Computed values

TaHfSi (space group Amm2, No. 38), -3% uniaxial strain along [010] by CHGNet 0.3.0 (machine-learned potential) → volume 17.4 Å³ per atom